Formula	Space group	Method	Colour CIELAB (L*)	Colour CIELAB (a*)	Colour CIELAB (b*)	Colour CIELAB (C*)
NaZn13	Fm-3c	DFT (r2SCAN)	87	1	-1	2